compound & symmetry & system & functional & remark & activation energy of diffusion with equilibrium vacancies (Rh-rich) [eV] & activation energy of diffusion with equilibrium vacancies (Al-rich) [eV] \\
\hline
RhAl & Pm-3m & Ga migration by the vacancy mechanism, on Rh's site, paired with a vacancy of Rh, rich limits set by the pure elements or spontaneous vacancies, ignoring other compounds & PBEsol on r2SCAN geometries & the same calculation in r2SCAN missed its lab check; an upper bound; diffusion in real samples may be far faster & 5.17 & 3.24 \\